Simulation summary

formula & case & functional & remark & result \\
\hline
bare Ru(0001) surface & reaction RuCpEt(CO)2 → Ru(C5H5)Et(CO)* + CO* (RuCpEt(CO)2 = dicarbonyl(cyclopentadienyl)(ethyl)ruthenium) at a full inhibitor layer of (dimethylamino)trimethylsilane (bound by SiMe3(NMe2) → SiC5H14N* + ½ H2; 1.9 per nm²), supercell area of 1.57 nm² & r2SCAN+rVV10 & the inhibitors move aside, over an unknown barrier & shorter reacting Ru–C bond distance at the saddle point 1.87 Å; larger reactive Ru-C separation at the transition state 2.42 Å \\
TaCl5 adsorbed on dried amorphous SiO2, with strained, exposed Si and 1.4 free OH per nm² & coverage 0.69 per nm², reacted: its Ta on 1 O, 1 of its Cl on 1 Si, inserted into a surface bond, and in the surface 1 Si-O bond opened & HSE06-D3//r2SCAN+rVV10 & the same calculation in r2SCAN+rVV10 missed its lab check; one small patch, and a learned potential made the glass; the surface is metastable, as it has a lower form; other products may be lower & energy change on reactive adsorption of the gas-phase molecule (negative if exothermic) -2.27 eV \\
tungsten (110) surface with a quarter of its top-layer atoms replaced by tantalum & - & PBEsol & the added element's arrangement is assumed & vacuum work function 4.85 eV \\
amorphous Si3N4 with 4.3 NH2 and 4.3 NH per nm² & reaction N-H* + Hf(MeCp)2Me2 → N-Hf(MeCp)2Me* + CH4 (Hf(MeCp)2Me2 = dimethylbis(methylcyclopentadienyl)hafnium) at a full inhibitor layer of acetic acid (bound by AcOH + NH2* → C2H3O2* + NH3; 4.3 per nm²), less one molecule per cell,, 1.16 nm² cell, gas at 10 Pa & transition-state theory on HSE06-D3(BJ)//r2SCAN+rVV10 & not checked against measurements; crowded by its periodic images; its edge-sharing tetrahedra may be unusually reactive; one patch of a glass that a learned potential made; the slab has a lower form; with estimated vibrations & log10 k_fwd (k_fwd in s⁻¹, adsorbed reactant) at 250 °C -6.2 \\
fluorinated α-Al2O3(0001) with 15.3 F/nm² & ligand transfer F* + Hhfac → hfac* + HF, which hands hfac to a top Al atom (originally bonded to 3 O and 3 F), cell area 1.37 nm² & ωB97M-V//r2SCAN+rVV10 & not checked against measurements & E_ads of the reactant prior to reaction (more negative = stronger binding) -0.54 eV; reaction energy from the separated reactants to the separated products, in the surface's lowest form found 1.39 eV \\
a-InGaZnO4 (cooling rate 3 K/ps) & O atom (bonded to 2 In, 1 Ga and 1 Zn; 2.87 Å from the defect) (the lower in coupling of 2 such) at an O vacancy holding one H (charge +1; as H on metal; the missing O was bonded to 2 In and 1 Ga; nearest metals Ga at 1.9 Å, In at 2.0 Å, In at 2.4 Å, Ga at 3.3 Å and Zn at 3.4 Å) & LAK on r2SCAN geometries & such values missed their lab check; a learned potential made the glass; the sign means little, as η is near 1 & ¹⁷O quadrupolar coupling constant C_Q -2.36 MHz \\
ionizing collision of an electron with a free Ru(O)H2 molecule producing Ru(O)H + H⁺ + 2e & - & PBE0-D3(BJ)//ωB97X-D3(BJ) & not checked against measurements & reaction threshold energy from thermochemistry at 0 K 16.29 eV \\
Gd/Ta co-doped tetragonal Hf0.5Zr0.5O2 (P42/nmc) with 6.25% Gd and 6.25% Ta on the cation sites & zero pressure, one Hf14Zr14Gd2Ta2O64 SQS & PBEsol & the same calculation in r2SCAN+rVV10 missed its lab check & energy above the polar orthorhombic phase (Pca2_1) 33.1 meV per formula unit \\